Calculated properties

Compound; Space group; Theory; Remark; Energy of mixing from Sr2HfTiO6 and Pb2HfTiO6 in the P4/mmm structure [meV/atom]
SrPbHfTiO₆; Pmmm, orthorhombic; r2SCAN+rVV10; doubtful: the cell and its end members may not have kept one structure; -0.432